DFT results

When a two-dimensional structure of orthorhombic DySBr (space group Pmmn, No. 59) (1L) is calculated with r2SCAN+D3(BJ), the magnetic moment per atom is 1.7 Bohr magnetons per atom.
We ran GGA-PBEsol on double perovskite MgSm2IrO6 (remark: doubtful) and found that its magnetic moment per atom is 0.9 Bohr magnetons per atom.
We ran GGA-PBEsol on the orthorhombic Ag2NiGaF8(010) surface (space group Cmmm, No. 65) (slab thickness = 11.1 Å) and found that its magnetic moment per atom is 0.1 Bohr magnetons per atom.
When the monoclinic americium(II) iodide(001) surface (space group P21/c, No. 14) (slab thickness = 11.4 Å) is calculated with r²SCAN, the magnetic moment per atom is 2.3 Bohr magnetons per atom.
When tetragonal VSnO4 (space group I41md, No. 109) is calculated with r²SCAN, the magnetic moment per atom is 0.2 Bohr magnetons per atom.
When the tetragonal Pd5Ni(110) surface (space group P4/mmm, No. 123) (slab thickness = 3.8 Å) is calculated with BEEF-vdW, the magnetic moment per atom is 0.4 Bohr magnetons per atom.
We ran HSE on the tetragonal FeCo3Ga2(101) surface (space group P4/mmm, No. 123) (slab thickness = 5.4 Å) and found that its magnetic moment per atom is 1.3 Bohr magnetons per atom.
When the tetragonal FeGaAl(110) surface (space group I4mm, No. 107) (slab thickness = 10.7 Å) is calculated with MGGAC, the magnetic moment per atom is 0.6 Bohr magnetons per atom.
We ran r²SCAN on the tetragonal RhPtNi2(110) surface (space group P4mm, No. 99) (slab thickness = 5.7 Å) and found that its magnetic moment per atom is 0.7 Bohr magnetons per atom.
We ran GGA-PBEsol on the tetragonal Ti3Co2(110) surface (space group P4/mmm, No. 123) (slab thickness = 4.2 Å) (remark: doubtful: two programs disagree under PBEsol) and found that its magnetic moment per atom is 0.0 Bohr magnetons per atom.
We ran rev-vdW-DF2 on CrCo3 (space group Pm-3m) and found that its magnetic moment per atom is 0.0 Bohr magnetons per atom.
When the monoclinic GdO2(010) surface (space group C2/m, No. 12) (slab thickness = 3.9 Å) is calculated with r²SCAN, the magnetic moment per atom is 2.3 Bohr magnetons per atom.
We ran BLYP+SOC on the (11-20) surface of CeGa2 (space group P6/mmm) (4.2 Å film) and found that its magnetic moment per atom is 0.5 Bohr magnetons per atom.
We ran HSE on tetragonal Pd4Ni5 (space group I4/mmm, No. 139) and found that its magnetic moment per atom is 0.6 Bohr magnetons per atom.
We ran r²SCAN on a (100)-oriented film of MoIr8 (approximately 8 Å thick, {110} in cubic notation, with cobalt replacing the outermost iridium) and found that its magnetic moment per atom is 0.8 Bohr magnetons per atom.
We ran MS-B86bl on the rhombohedral CoPd3(11-20) surface (space group R-3m, No. 166) (slab thickness = 8.1 Å) and found that its magnetic moment per atom is 0.8 Bohr magnetons per atom.